Relaxed structures from a DFT study of Mg substituting for Co at the coincidence interface of Si-terminated CoSi2(111) with two sheets of graphene

They can include metastable forms and reference structures, such as a clean host or a free molecule. Learned potentials proposed many of the starting structures, and made any amorphous part.

A slab (C84Co35MgSi72), relaxed in r2SCAN+rVV10 with the first 69 atoms held:
192
Lattice="5.6295 9.7506 0 -11.259 0 0 0 0 30.24" pbc="T T F"
C -9.938 0.454 9.83
C -2.432 0.453 9.834
C -4.844 0.918 9.834
C -1.091 0.918 9.83
C -7.257 1.382 9.833
C -3.504 1.382 9.837
C -9.669 1.847 9.827
C -5.916 1.847 9.832
C -8.33 2.31 9.832
C -0.823 2.311 9.827
C -3.235 2.775 9.834
C 0.517 2.775 9.83
C -5.648 3.239 9.827
C -1.894 3.239 9.832
C -8.061 3.704 9.834
C -4.308 3.704 9.83
C -6.72 4.168 9.83
C 0.786 4.169 9.834
C -1.627 4.632 9.833
C 2.126 4.632 9.837
C -4.04 5.097 9.827
C -0.287 5.098 9.832
C -6.452 5.561 9.827
C -2.7 5.56 9.832
C -5.112 6.025 9.83
C 2.394 6.025 9.834
C -0.019 6.489 9.827
C 3.735 6.489 9.832
C -2.432 6.954 9.834
C 1.321 6.954 9.83
C -4.844 7.419 9.834
C -1.091 7.419 9.83
C -3.504 7.883 9.837
C 4.002 7.883 9.833
C -5.916 8.348 9.832
C 1.59 8.347 9.827
C -0.823 8.812 9.827
C 2.929 8.811 9.832
C -3.236 9.276 9.834
C 0.517 9.275 9.83
C -1.895 9.74 9.832
C 5.611 9.74 9.827
Si -9.134 0.296 13.237
Si -5.378 0.299 13.237
Si -1.629 0.3 13.237
Si -3.504 3.547 13.237
Si 0.252 3.55 13.237
Si -7.258 3.551 13.237
Si -5.378 6.8 13.237
Si -1.629 6.801 13.237
Si 2.125 6.797 13.237
Co -9.133 2.464 13.892
Co -5.382 2.466 13.892
Co -1.626 2.467 13.892
Co -7.255 5.717 13.892
Co -3.503 5.714 13.892
Co 0.248 5.716 13.892
Co -5.382 8.966 13.892
Co -1.626 8.968 13.892
Co 2.126 8.964 13.892
Si -7.257 1.382 14.658
Si -3.504 1.382 14.655
Si 0.249 1.382 14.657
Si -5.38 4.632 14.657
Si -1.627 4.632 14.658
Si 2.126 4.632 14.655
Si -3.504 7.883 14.655
Si 0.249 7.883 14.657
Si 4.002 7.883 14.658
C -3.765 0.018 6.462
C -0.012 0.018 6.462
C -6.177 0.482 6.462
C -2.424 0.482 6.462
C -8.59 0.946 6.462
C -4.837 0.946 6.462
C -7.25 1.411 6.462
C 0.256 1.411 6.462
C -9.662 1.875 6.462
C -2.156 1.875 6.462
C -4.569 2.339 6.462
C -0.816 2.339 6.462
C -6.981 2.804 6.462
C -3.228 2.803 6.462
C -5.641 3.268 6.462
C 1.865 3.268 6.462
C -8.054 3.732 6.462
C -0.548 3.732 6.462
C -2.96 4.196 6.462
C 0.793 4.196 6.462
C -5.373 4.661 6.462
C -1.62 4.661 6.462
C -7.786 5.125 6.462
C -4.033 5.125 6.462
C -6.445 5.589 6.462
C 1.061 5.589 6.462
C -1.352 6.054 6.462
C 2.401 6.054 6.462
C -3.764 6.518 6.462
C -0.012 6.518 6.462
C -6.177 6.982 6.462
C -2.424 6.982 6.462
C -4.837 7.447 6.462
C 2.669 7.447 6.462
C 0.256 7.911 6.462
C 4.01 7.911 6.462
C -2.156 8.375 6.462
C 1.597 8.375 6.462
C -4.569 8.84 6.462
C -0.816 8.839 6.462
C -3.229 9.304 6.462
C 4.278 9.304 6.462
Si -9.137 2.466 16.178
Si -5.382 2.464 16.181
Si -1.626 2.464 16.179
Si -7.26 5.717 16.178
Si -3.503 5.716 16.18
Si 0.247 5.715 16.178
Si -5.384 8.966 16.176
Si -1.63 8.962 16.18
Si 2.126 8.962 16.179
Co 0.25 1.383 16.949
Co 4.001 7.879 16.95
Co -7.263 1.376 16.96
Co -3.502 1.38 16.953
Co -5.379 4.638 16.959
Co -1.626 4.629 16.955
Co 2.121 4.634 16.957
Co -3.507 7.883 16.952
Co 0.25 7.882 16.955
Si -9.138 0.297 17.712
Si -5.38 0.298 17.697
Si -1.627 0.297 17.709
Si -7.258 3.548 17.675
Si -3.505 3.547 17.698
Si 0.248 3.545 17.706
Si -5.383 6.801 17.713
Si -1.629 6.799 17.692
Si 2.127 6.801 17.706
Si 0.238 1.377 19.231
Si -3.51 7.872 19.239
Si 3.989 7.874 19.232
Si -7.28 1.36 19.264
Si -3.502 1.369 19.251
Si -5.385 4.643 19.264
Si -1.634 4.624 19.255
Si 2.101 4.632 19.26
Si 0.241 7.871 19.253
Co -9.167 0.276 20.025
Co -5.384 0.285 19.998
Co -1.624 0.283 20.006
Co -7.274 3.545 19.962
Co -3.506 3.539 20
Co 0.23 3.534 20.02
Co -5.389 6.819 20.028
Co -1.637 6.79 19.996
Co 2.116 6.801 20.02
Si -5.397 2.461 20.738
Si -9.136 2.462 20.756
Si -1.645 2.46 20.785
Si -7.267 5.699 20.757
Si -3.511 5.701 20.763
Si 0.237 5.707 20.766
Si -5.39 8.958 20.799
Si -1.631 8.959 20.76
Si 2.11 8.963 20.785
Si -1.611 0.273 22.224
Si -9.182 0.263 22.308
Si -5.383 0.274 22.296
Si -7.285 3.549 22.259
Si -3.498 3.54 22.297
Si 0.227 3.535 22.32
Si -5.389 6.835 22.309
Si -1.627 6.783 22.29
Si 2.114 6.802 22.321
Co -9.135 2.427 23.044
Co -5.417 2.469 23.011
Co -7.241 5.71 23.044
Co 0.241 5.703 23.042
Co -1.634 2.382 23.113
Co -3.542 5.72 23.055
Co -1.664 8.972 23.052
Co 2.179 8.988 23.112
Si -7.24 1.394 23.669
Si -3.629 1.438 23.705
Si -5.397 4.586 23.67
Si -1.653 4.619 23.689
Si 2.135 4.61 23.68
Si -3.426 7.822 23.73
Si 0.234 7.887 23.688
Si 0.307 1.448 23.773
Si 3.965 7.778 23.768
Mg -1.674 0.308 25.031

A slab (C84Co35MgSi72), relaxed in r2SCAN+rVV10 with the first 69 atoms held:
192
Lattice="5.6295 9.7506 0 -11.259 0 0 0 0 30.24" pbc="T T F"
C -9.938 0.454 9.83
C -2.432 0.453 9.834
C -4.844 0.918 9.834
C -1.091 0.918 9.83
C -7.257 1.382 9.833
C -3.504 1.382 9.837
C -9.669 1.847 9.827
C -5.916 1.847 9.832
C -8.33 2.31 9.832
C -0.823 2.311 9.827
C -3.235 2.775 9.834
C 0.517 2.775 9.83
C -5.648 3.239 9.827
C -1.894 3.239 9.832
C -8.061 3.704 9.834
C -4.308 3.704 9.83
C -6.72 4.168 9.83
C 0.786 4.169 9.834
C -1.627 4.632 9.833
C 2.126 4.632 9.837
C -4.04 5.097 9.827
C -0.287 5.098 9.832
C -6.452 5.561 9.827
C -2.7 5.56 9.832
C -5.112 6.025 9.83
C 2.394 6.025 9.834
C -0.019 6.489 9.827
C 3.735 6.489 9.832
C -2.432 6.954 9.834
C 1.321 6.954 9.83
C -4.844 7.419 9.834
C -1.091 7.419 9.83
C -3.504 7.883 9.837
C 4.002 7.883 9.833
C -5.916 8.348 9.832
C 1.59 8.347 9.827
C -0.823 8.812 9.827
C 2.929 8.811 9.832
C -3.236 9.276 9.834
C 0.517 9.275 9.83
C -1.895 9.74 9.832
C 5.611 9.74 9.827
Si -9.134 0.296 13.237
Si -5.378 0.299 13.237
Si -1.629 0.3 13.237
Si -3.504 3.547 13.237
Si 0.252 3.55 13.237
Si -7.258 3.551 13.237
Si -5.378 6.8 13.237
Si -1.629 6.801 13.237
Si 2.125 6.797 13.237
Co -9.133 2.464 13.892
Co -5.382 2.466 13.892
Co -1.626 2.467 13.892
Co -7.255 5.717 13.892
Co -3.503 5.714 13.892
Co 0.248 5.716 13.892
Co -5.382 8.966 13.892
Co -1.626 8.968 13.892
Co 2.126 8.964 13.892
Si -7.257 1.382 14.658
Si -3.504 1.382 14.655
Si 0.249 1.382 14.657
Si -5.38 4.632 14.657
Si -1.627 4.632 14.658
Si 2.126 4.632 14.655
Si -3.504 7.883 14.655
Si 0.249 7.883 14.657
Si 4.002 7.883 14.658
Mg -5.608 4.261 2.914
C -6.204 0.444 6.459
C -2.452 0.444 6.457
C -8.617 0.909 6.457
C -4.864 0.908 6.461
C -7.277 1.373 6.461
C 0.229 1.373 6.455
C -9.69 1.837 6.456
C -2.183 1.837 6.457
C -4.596 2.301 6.467
C -0.843 2.301 6.456
C -7.009 2.766 6.467
C -3.256 2.766 6.462
C -5.668 3.23 6.474
C 1.838 3.23 6.457
C -8.081 3.694 6.463
C -0.575 3.694 6.456
C -2.987 4.159 6.464
C 0.765 4.159 6.456
C -5.4 4.623 6.476
C -1.647 4.623 6.458
C -7.813 5.088 6.465
C -4.06 5.088 6.471
C -6.473 5.552 6.471
C 1.034 5.552 6.456
C -1.379 6.016 6.457
C 2.374 6.016 6.459
C -3.792 6.48 6.463
C -0.039 6.48 6.456
C -6.205 6.945 6.464
C -2.451 6.945 6.458
C -4.864 7.409 6.461
C 2.642 7.409 6.458
C 0.229 7.873 6.455
C 3.982 7.873 6.459
C -2.183 8.338 6.456
C 1.569 8.337 6.456
C -4.596 8.802 6.457
C -0.843 8.802 6.456
C -3.256 9.266 6.456
C 4.25 9.266 6.456
C 1.838 9.73 6.457
C 5.591 9.73 6.456
Si -9.137 2.462 16.178
Si -5.382 2.464 16.183
Si -1.625 2.462 16.178
Si -7.256 5.719 16.178
Si -3.506 5.718 16.179
Si 0.248 5.715 16.175
Si -5.382 8.965 16.175
Si -1.632 8.964 16.178
Si 2.128 8.963 16.178
Co -1.627 4.631 16.949
Co 2.126 4.632 16.948
Co 0.248 7.882 16.949
Co -7.264 1.377 16.962
Co -3.498 1.378 16.959
Co 0.249 1.379 16.956
Co -5.381 4.638 16.961
Co -3.507 7.883 16.954
Co 4.004 7.883 16.957
Si -9.137 0.296 17.712
Si -5.38 0.298 17.685
Si -1.626 0.297 17.712
Si -7.257 3.548 17.685
Si -3.504 3.548 17.685
Si 0.25 3.548 17.685
Si -5.381 6.801 17.712
Si -1.629 6.799 17.685
Si 2.126 6.799 17.685
Si 0.24 1.377 19.243
Si -1.634 4.625 19.248
Si 2.113 4.625 19.246
Si -3.511 7.873 19.242
Si 0.239 7.87 19.247
Si 3.99 7.872 19.243
Si -7.284 1.364 19.264
Si -3.496 1.364 19.263
Si -5.39 4.644 19.264
Co -9.167 0.276 20.03
Co -5.39 0.286 19.981
Co -1.613 0.276 20.031
Co -7.27 3.543 19.981
Co -3.51 3.542 19.982
Co 0.24 3.539 19.988
Co -5.39 6.818 20.032
Co -1.638 6.79 19.988
Co 2.116 6.791 19.988
Si -5.39 2.457 20.74
Si 0.239 5.706 20.747
Si -9.138 2.465 20.757
Si -1.641 2.465 20.757
Si -7.271 5.7 20.758
Si -3.509 5.699 20.758
Si -5.39 8.957 20.795
Si -1.628 8.957 20.756
Si 2.107 8.957 20.758
Si -9.179 0.268 22.311
Si -5.39 0.273 22.281
Si -1.602 0.267 22.311
Si -7.281 3.547 22.281
Si -3.5 3.547 22.281
Si 0.24 3.555 22.281
Si -5.392 6.832 22.313
Si -1.624 6.782 22.281
Si 2.101 6.781 22.281
Co -9.141 2.419 23.049
Co -1.639 2.418 23.049
Co -5.391 2.455 23.017
Co -7.236 5.721 23.049
Co 0.238 5.705 23.024
Co -1.667 8.975 23.048
Co 2.145 8.975 23.05
Co -3.547 5.722 23.05
Si -7.227 1.395 23.678
Si -3.555 1.396 23.679
Si 0.24 1.494 23.714
Si -5.392 4.575 23.678
Si -1.649 4.616 23.689
Si 2.125 4.616 23.689
Si -3.411 7.814 23.712
Si 3.888 7.812 23.712
Si 0.239 7.884 23.689

A slab (C84Co35MgSi72), relaxed in r2SCAN+rVV10 with the first 69 atoms held:
192
Lattice="5.6295 9.7506 0 -11.259 0 0 0 0 30.24" pbc="T T F"
C -9.938 0.454 9.83
C -2.432 0.453 9.834
C -4.844 0.918 9.834
C -1.091 0.918 9.83
C -7.257 1.382 9.833
C -3.504 1.382 9.837
C -9.669 1.847 9.827
C -5.916 1.847 9.832
C -8.33 2.31 9.832
C -0.823 2.311 9.827
C -3.235 2.775 9.834
C 0.517 2.775 9.83
C -5.648 3.239 9.827
C -1.894 3.239 9.832
C -8.061 3.704 9.834
C -4.308 3.704 9.83
C -6.72 4.168 9.83
C 0.786 4.169 9.834
C -1.627 4.632 9.833
C 2.126 4.632 9.837
C -4.04 5.097 9.827
C -0.287 5.098 9.832
C -6.452 5.561 9.827
C -2.7 5.56 9.832
C -5.112 6.025 9.83
C 2.394 6.025 9.834
C -0.019 6.489 9.827
C 3.735 6.489 9.832
C -2.432 6.954 9.834
C 1.321 6.954 9.83
C -4.844 7.419 9.834
C -1.091 7.419 9.83
C -3.504 7.883 9.837
C 4.002 7.883 9.833
C -5.916 8.348 9.832
C 1.59 8.347 9.827
C -0.823 8.812 9.827
C 2.929 8.811 9.832
C -3.236 9.276 9.834
C 0.517 9.275 9.83
C -1.895 9.74 9.832
C 5.611 9.74 9.827
Si -9.134 0.296 13.237
Si -5.378 0.299 13.237
Si -1.629 0.3 13.237
Si -3.504 3.547 13.237
Si 0.252 3.55 13.237
Si -7.258 3.551 13.237
Si -5.378 6.8 13.237
Si -1.629 6.801 13.237
Si 2.125 6.797 13.237
Co -9.133 2.464 13.892
Co -5.382 2.466 13.892
Co -1.626 2.467 13.892
Co -7.255 5.717 13.892
Co -3.503 5.714 13.892
Co 0.248 5.716 13.892
Co -5.382 8.966 13.892
Co -1.626 8.968 13.892
Co 2.126 8.964 13.892
Si -7.257 1.382 14.658
Si -3.504 1.382 14.655
Si 0.249 1.382 14.657
Si -5.38 4.632 14.657
Si -1.627 4.632 14.658
Si 2.126 4.632 14.655
Si -3.504 7.883 14.655
Si 0.249 7.883 14.657
Si 4.002 7.883 14.658
Mg -1.156 1.004 2.897
C -6.265 0.424 6.456
C -2.513 0.424 6.468
C -8.678 0.888 6.458
C -4.925 0.888 6.459
C -7.338 1.353 6.456
C 0.169 1.353 6.468
C -9.75 1.817 6.462
C -2.244 1.817 6.468
C -4.657 2.281 6.458
C -0.904 2.281 6.468
C -7.069 2.746 6.456
C -3.317 2.746 6.462
C -5.729 3.21 6.456
C 1.777 3.21 6.458
C -8.142 3.674 6.456
C -0.636 3.675 6.462
C -3.048 4.139 6.458
C 0.705 4.138 6.459
C -5.461 4.603 6.455
C -1.708 4.603 6.459
C -7.874 5.067 6.456
C -4.121 5.067 6.456
C -6.533 5.531 6.456
C 0.973 5.531 6.456
C -1.44 5.996 6.456
C 2.313 5.996 6.456
C -3.853 6.46 6.456
C -0.1 6.46 6.456
C -6.265 6.924 6.458
C -2.512 6.924 6.456
C -4.925 7.388 6.458
C 2.581 7.389 6.458
C 0.169 7.853 6.456
C 3.921 7.852 6.462
C -2.244 8.317 6.456
C 1.509 8.317 6.458
C -4.657 8.781 6.461
C -0.904 8.781 6.456
C -3.316 9.246 6.458
C 4.19 9.246 6.467
C 1.777 9.71 6.462
C 5.53 9.71 6.467
Si -9.137 2.462 16.178
Si -5.382 2.464 16.183
Si -1.625 2.462 16.178
Si -7.256 5.719 16.178
Si -3.506 5.718 16.179
Si 0.248 5.715 16.175
Si -5.382 8.965 16.175
Si -1.632 8.964 16.178
Si 2.128 8.963 16.178
Co -1.628 4.631 16.949
Co 2.126 4.632 16.948
Co 0.248 7.882 16.949
Co -7.264 1.377 16.962
Co -3.498 1.378 16.959
Co 0.249 1.379 16.956
Co -5.381 4.638 16.961
Co -3.507 7.883 16.954
Co 4.004 7.883 16.957
Si -9.137 0.296 17.712
Si -5.38 0.298 17.685
Si -1.626 0.297 17.712
Si -7.257 3.548 17.685
Si -3.504 3.548 17.685
Si 0.249 3.547 17.685
Si -5.381 6.801 17.713
Si -1.629 6.799 17.685
Si 2.126 6.799 17.685
Si 0.24 1.376 19.243
Si -1.634 4.625 19.248
Si 2.113 4.625 19.246
Si -3.511 7.873 19.242
Si 0.239 7.87 19.247
Si 3.99 7.872 19.243
Si -7.284 1.363 19.264
Si -3.496 1.363 19.263
Si -5.39 4.643 19.264
Co -9.167 0.276 20.03
Co -5.39 0.286 19.981
Co -1.613 0.276 20.031
Co -7.27 3.542 19.981
Co -3.51 3.542 19.982
Co 0.239 3.539 19.988
Co -5.39 6.818 20.032
Co -1.639 6.79 19.988
Co 2.116 6.79 19.988
Si -5.39 2.457 20.74
Si 0.239 5.706 20.747
Si -9.138 2.465 20.757
Si -1.641 2.465 20.757
Si -7.271 5.699 20.758
Si -3.509 5.699 20.758
Si -5.39 8.957 20.795
Si -1.628 8.957 20.756
Si 2.107 8.957 20.758
Si -9.179 0.268 22.311
Si -5.39 0.273 22.281
Si -1.603 0.267 22.311
Si -7.281 3.547 22.281
Si -3.5 3.547 22.281
Si 0.24 3.555 22.281
Si -5.392 6.831 22.313
Si -1.624 6.781 22.281
Si 2.101 6.781 22.281
Co -9.141 2.419 23.05
Co -1.639 2.418 23.049
Co -5.391 2.455 23.017
Co -7.236 5.721 23.049
Co 0.238 5.705 23.023
Co -1.667 8.975 23.048
Co 2.145 8.975 23.05
Co -3.547 5.722 23.05
Si -7.227 1.395 23.678
Si -3.556 1.395 23.679
Si 0.24 1.494 23.715
Si -5.392 4.575 23.678
Si -1.649 4.616 23.689
Si 2.124 4.616 23.689
Si -3.411 7.814 23.712
Si 3.888 7.812 23.712
Si 0.238 7.884 23.689

A slab (C84Co35MgSi72), relaxed in r2SCAN+rVV10 with the first 69 atoms held:
192
Lattice="5.6295 9.7506 0 -11.259 0 0 0 0 30.24" pbc="T T F"
C -9.938 0.454 9.83
C -2.432 0.453 9.834
C -4.844 0.918 9.834
C -1.091 0.918 9.83
C -7.257 1.382 9.833
C -3.504 1.382 9.837
C -9.669 1.847 9.827
C -5.916 1.847 9.832
C -8.33 2.31 9.832
C -0.823 2.311 9.827
C -3.235 2.775 9.834
C 0.517 2.775 9.83
C -5.648 3.239 9.827
C -1.894 3.239 9.832
C -8.061 3.704 9.834
C -4.308 3.704 9.83
C -6.72 4.168 9.83
C 0.786 4.169 9.834
C -1.627 4.632 9.833
C 2.126 4.632 9.837
C -4.04 5.097 9.827
C -0.287 5.098 9.832
C -6.452 5.561 9.827
C -2.7 5.56 9.832
C -5.112 6.025 9.83
C 2.394 6.025 9.834
C -0.019 6.489 9.827
C 3.735 6.489 9.832
C -2.432 6.954 9.834
C 1.321 6.954 9.83
C -4.844 7.419 9.834
C -1.091 7.419 9.83
C -3.504 7.883 9.837
C 4.002 7.883 9.833
C -5.916 8.348 9.832
C 1.59 8.347 9.827
C -0.823 8.812 9.827
C 2.929 8.811 9.832
C -3.236 9.276 9.834
C 0.517 9.275 9.83
C -1.895 9.74 9.832
C 5.611 9.74 9.827
Si -9.134 0.296 13.237
Si -5.378 0.299 13.237
Si -1.629 0.3 13.237
Si -3.504 3.547 13.237
Si 0.252 3.55 13.237
Si -7.258 3.551 13.237
Si -5.378 6.8 13.237
Si -1.629 6.801 13.237
Si 2.125 6.797 13.237
Co -9.133 2.464 13.892
Co -5.382 2.466 13.892
Co -1.626 2.467 13.892
Co -7.255 5.717 13.892
Co -3.503 5.714 13.892
Co 0.248 5.716 13.892
Co -5.382 8.966 13.892
Co -1.626 8.968 13.892
Co 2.126 8.964 13.892
Si -7.257 1.382 14.658
Si -3.504 1.382 14.655
Si 0.249 1.382 14.657
Si -5.38 4.632 14.657
Si -1.627 4.632 14.658
Si 2.126 4.632 14.655
Si -3.504 7.883 14.655
Si 0.249 7.883 14.657
Si 4.002 7.883 14.658
Mg -5.936 1.786 2.899
C -6.208 0.439 6.47
C -2.455 0.439 6.461
C -8.621 0.903 6.464
C -4.868 0.903 6.471
C -7.281 1.367 6.47
C 0.226 1.368 6.458
C -9.693 1.832 6.46
C -2.187 1.832 6.46
C -4.6 2.296 6.47
C -0.847 2.296 6.458
C -7.013 2.761 6.47
C -3.259 2.761 6.464
C -5.672 3.225 6.469
C 1.834 3.225 6.46
C -8.085 3.689 6.463
C -0.579 3.689 6.458
C -2.991 4.154 6.46
C 0.762 4.153 6.458
C -5.404 4.618 6.463
C -1.651 4.618 6.458
C -7.817 5.082 6.46
C -4.064 5.082 6.46
C -6.476 5.546 6.46
C 1.03 5.546 6.458
C -1.383 6.011 6.458
C 2.37 6.011 6.458
C -3.796 6.475 6.458
C -0.043 6.475 6.458
C -6.208 6.939 6.458
C -2.455 6.939 6.458
C -4.868 7.404 6.458
C 2.638 7.404 6.458
C 0.226 7.868 6.46
C 3.978 7.868 6.458
C -2.187 8.332 6.461
C 1.566 8.332 6.461
C -4.6 8.797 6.458
C -0.847 8.796 6.464
C -3.26 9.261 6.461
C 4.247 9.261 6.458
C 1.834 9.725 6.464
C 5.587 9.725 6.458
Si -9.137 2.462 16.178
Si -5.382 2.464 16.183
Si -1.625 2.462 16.178
Si -7.256 5.719 16.178
Si -3.505 5.718 16.179
Si 0.248 5.715 16.175
Si -5.382 8.965 16.175
Si -1.632 8.964 16.178
Si 2.128 8.963 16.178
Co -1.628 4.631 16.949
Co 2.126 4.632 16.948
Co 0.248 7.882 16.949
Co -7.264 1.378 16.962
Co -3.498 1.378 16.959
Co 0.249 1.379 16.956
Co -5.381 4.639 16.961
Co -3.507 7.883 16.954
Co 4.004 7.883 16.957
Si -9.137 0.296 17.713
Si -5.38 0.298 17.685
Si -1.626 0.297 17.712
Si -7.257 3.548 17.685
Si -3.504 3.548 17.685
Si 0.25 3.548 17.685
Si -5.381 6.801 17.713
Si -1.629 6.799 17.685
Si 2.126 6.8 17.685
Si 0.24 1.377 19.243
Si -1.634 4.625 19.248
Si 2.113 4.625 19.246
Si -3.511 7.873 19.242
Si 0.239 7.871 19.247
Si 3.99 7.872 19.243
Si -7.284 1.364 19.264
Si -3.496 1.364 19.263
Si -5.39 4.644 19.264
Co -9.167 0.277 20.03
Co -5.39 0.286 19.981
Co -1.613 0.277 20.031
Co -7.27 3.543 19.981
Co -3.51 3.542 19.982
Co 0.24 3.539 19.988
Co -5.389 6.819 20.032
Co -1.638 6.79 19.988
Co 2.116 6.791 19.988
Si -5.389 2.458 20.74
Si 0.239 5.707 20.747
Si -9.138 2.465 20.757
Si -1.641 2.465 20.757
Si -7.271 5.7 20.758
Si -3.509 5.699 20.758
Si -5.39 8.958 20.795
Si -1.628 8.957 20.756
Si 2.107 8.958 20.758
Si -9.179 0.268 22.311
Si -5.39 0.273 22.281
Si -1.602 0.268 22.311
Si -7.281 3.548 22.281
Si -3.499 3.548 22.281
Si 0.24 3.555 22.281
Si -5.392 6.832 22.313
Si -1.624 6.782 22.281
Si 2.102 6.782 22.281
Co -9.141 2.419 23.05
Co -1.639 2.418 23.049
Co -5.39 2.456 23.017
Co -7.236 5.721 23.049
Co 0.238 5.705 23.023
Co -1.667 8.976 23.048
Co 2.146 8.976 23.05
Co -3.547 5.722 23.05
Si -7.226 1.396 23.678
Si -3.556 1.396 23.679
Si 0.24 1.495 23.715
Si -5.392 4.575 23.678
Si -1.649 4.616 23.689
Si 2.125 4.616 23.689
Si -3.41 7.814 23.713
Si 3.888 7.812 23.712
Si 0.239 7.885 23.689

A slab (C84Co36Si72), relaxed in r2SCAN+rVV10 with the first 69 atoms held:
192
Lattice="5.6295 9.7506 0 -11.259 0 0 0 0 30.24" pbc="T T F"
C -9.938 0.454 9.83
C -2.432 0.453 9.834
C -4.844 0.918 9.834
C -1.091 0.918 9.83
C -7.257 1.382 9.833
C -3.504 1.382 9.837
C -9.669 1.847 9.827
C -5.916 1.847 9.832
C -8.33 2.31 9.832
C -0.823 2.311 9.827
C -3.235 2.775 9.834
C 0.517 2.775 9.83
C -5.648 3.239 9.827
C -1.894 3.239 9.832
C -8.061 3.704 9.834
C -4.308 3.704 9.83
C -6.72 4.168 9.83
C 0.786 4.169 9.834
C -1.627 4.632 9.833
C 2.126 4.632 9.837
C -4.04 5.097 9.827
C -0.287 5.098 9.832
C -6.452 5.561 9.827
C -2.7 5.56 9.832
C -5.112 6.025 9.83
C 2.394 6.025 9.834
C -0.019 6.489 9.827
C 3.735 6.489 9.832
C -2.432 6.954 9.834
C 1.321 6.954 9.83
C -4.844 7.419 9.834
C -1.091 7.419 9.83
C -3.504 7.883 9.837
C 4.002 7.883 9.833
C -5.916 8.348 9.832
C 1.59 8.347 9.827
C -0.823 8.812 9.827
C 2.929 8.811 9.832
C -3.236 9.276 9.834
C 0.517 9.275 9.83
C -1.895 9.74 9.832
C 5.611 9.74 9.827
Si -9.134 0.296 13.237
Si -5.378 0.299 13.237
Si -1.629 0.3 13.237
Si -3.504 3.547 13.237
Si 0.252 3.55 13.237
Si -7.258 3.551 13.237
Si -5.378 6.8 13.237
Si -1.629 6.801 13.237
Si 2.125 6.797 13.237
Co -9.133 2.464 13.892
Co -5.382 2.466 13.892
Co -1.626 2.467 13.892
Co -7.255 5.717 13.892
Co -3.503 5.714 13.892
Co 0.248 5.716 13.892
Co -5.382 8.966 13.892
Co -1.626 8.968 13.892
Co 2.126 8.964 13.892
Si -7.257 1.382 14.658
Si -3.504 1.382 14.655
Si 0.249 1.382 14.657
Si -5.38 4.632 14.657
Si -1.627 4.632 14.658
Si 2.126 4.632 14.655
Si -3.504 7.883 14.655
Si 0.249 7.883 14.657
Si 4.002 7.883 14.658
C -3.766 0.012 6.458
C -0.013 0.012 6.458
C -6.179 0.477 6.458
C -2.426 0.476 6.458
C -8.592 0.941 6.458
C -4.839 0.941 6.458
C -7.251 1.405 6.458
C 0.255 1.405 6.458
C -9.664 1.869 6.458
C -2.158 1.869 6.458
C -4.571 2.334 6.458
C -0.818 2.334 6.458
C -6.983 2.798 6.458
C -3.23 2.798 6.458
C -5.643 3.262 6.458
C 1.863 3.262 6.458
C -8.056 3.727 6.458
C -0.549 3.727 6.458
C -2.962 4.191 6.458
C 0.791 4.191 6.458
C -5.375 4.655 6.458
C -1.622 4.655 6.458
C -7.787 5.12 6.458
C -4.035 5.12 6.458
C -6.447 5.584 6.458
C 1.059 5.584 6.458
C -1.354 6.048 6.458
C 2.399 6.048 6.458
C -3.766 6.513 6.458
C -0.014 6.512 6.458
C -6.179 6.977 6.458
C -2.426 6.977 6.458
C -4.839 7.441 6.458
C 2.667 7.441 6.458
C 0.255 7.905 6.458
C 4.008 7.905 6.458
C -2.158 8.37 6.458
C 1.595 8.37 6.458
C -4.571 8.834 6.458
C -0.818 8.834 6.458
C -3.23 9.298 6.458
C 4.276 9.298 6.458
Si -9.135 2.465 16.179
Si -5.382 2.464 16.182
Si -1.627 2.465 16.178
Si -7.257 5.715 16.179
Si -3.505 5.715 16.178
Si 0.25 5.714 16.177
Si -5.384 8.967 16.174
Si -1.629 8.966 16.178
Si 2.125 8.964 16.178
Co 0.246 1.383 16.948
Co 4 7.884 16.948
Co -7.26 1.38 16.961
Co -3.499 1.379 16.955
Co -5.381 4.634 16.961
Co -1.626 4.63 16.955
Co 2.126 4.632 16.958
Co -3.507 7.883 16.952
Co 0.25 7.882 16.955
Si -9.138 0.299 17.698
Si -5.378 0.299 17.689
Si -1.627 0.297 17.705
Si -7.257 3.548 17.705
Si -3.504 3.545 17.691
Si 0.249 3.547 17.695
Si -5.383 6.8 17.697
Si -1.629 6.799 17.683
Si 2.126 6.801 17.694
Si 0.245 1.382 19.228
Si -3.516 7.878 19.242
Si 3.99 7.87 19.228
Si -7.277 1.378 19.265
Si -3.495 1.366 19.254
Si -5.396 4.633 19.265
Si -1.638 4.628 19.253
Si 2.113 4.628 19.262
Si 0.237 7.876 19.252
Co -9.158 0.291 20.006
Co -5.386 0.297 19.989
Co -1.599 0.271 20.022
Co -7.272 3.547 20.01
Co -3.515 3.536 19.991
Co 0.236 3.533 20.003
Co -5.396 6.806 20.007
Co -1.641 6.795 19.982
Co 2.122 6.801 20.003
Si -9.142 2.466 20.774
Si -5.391 2.461 20.773
Si -1.643 2.491 20.776
Si -7.272 5.706 20.774
Si -3.518 5.699 20.757
Si 0.243 5.707 20.753
Si -5.36 8.943 20.787
Si -1.629 8.969 20.755
Si 2.086 8.951 20.775
Si -1.711 0.335 22.176
Si -9.181 0.277 22.287
Si -5.407 0.287 22.295
Si 0.212 3.543 22.308
Si -7.292 3.557 22.313
Si -3.517 3.559 22.297
Si -5.397 6.831 22.287
Si -1.637 6.792 22.274
Si 2.102 6.818 22.308
Co -3.563 5.739 23.047
Co 0.238 5.709 23.021
Co -1.688 8.986 23.044
Co -9.188 2.403 23.073
Co -5.392 2.459 23.069
Co -1.66 2.471 23.08
Co -7.242 5.775 23.074
Co 2.092 8.974 23.078
Si -7.254 1.399 23.693
Si -5.406 4.6 23.693
Si 2.121 4.62 23.683
Si -1.663 4.66 23.68
Si -3.43 7.828 23.716
Si 0.197 7.88 23.678
Si -3.549 1.396 23.827
Si 0.243 1.468 23.921
Si 3.911 7.826 23.919
Co -1.578 0.257 24.282
